Formula	Functional	Result
+1% strained surface of H₂N–Si–O–Si(O)(O)–CCH dimers	DFT-PBE	combined strain and steric hindrance energy 0.43 eV per dimer; electron removal energy 3.66 eV
F–Si(O)–NH–Si–H surface dimer	DFT-PBE	combined strain and steric hindrance energy 0.58 eV per dimer